First-principles data

Stillinger-Weber (force field) gives monoclinic CdHgZnS3 (100) (P2_1) (12.0 Å film) a surface energy γ of 0.82 J/m2. SevenNet-l3i5 (machine-learned potential) predicts that orthorhombic TaWMo2 (Imm2) has a lowest zone-center optical phonon frequency (negative if imaginary) of 118.1 cm^-1. LDA gives Ta substituting for Ti (3-fold site) in Ti8C5 (R-3m) (1 in 16) (remark: doubtful: it includes the strain energy of another functional's geometry) a substitution energy of 0.23 eV. AM05 predicts that monoclinic Mg2CdHgZn2Te6 (C2) has an effective mass of electrons of 0.09 mₑ. HSEsol predicts that orthorhombic YAgSi (100) (Pnma) (14.1 Å film) has a work function Φ of 2.18 eV. r2SCAN predicts that monoclinic In2V2O7 (110) (C2/m) (10.3 Å film) has an E_vac − E_VBM of 5.73 eV. r2SCAN gives a neutral Hf vacancy in K2HfTaO6 (Fm-3m) (40-atom cell, from the pure elements) a formation energy E_f of 19.68 eV. r²SCAN+D3(BJ)+SOC predicts that tetragonal CaTiIr2Ge (100) (I-4m2) (8.1 Å film) has a surface energy γ of 1.80 J/m2.